Computed values

With DD-r²SCAN, we obtain for a vacancy of Hf in monoclinic HfO2 (P21/c) (net spin 1 μB at charge -3 and 0 μB at charge -4) (remark: one charge is never the lowest (negative U); the carrier changes its orbital on the way; such barriers missed their lab check, and real ones can be far lower) a classical capture barrier from the configuration-coordinate curves (electron capture at charge -3) of 0.94 eV and a Marcus capture barrier (electron capture at charge -3) of 1.08 eV.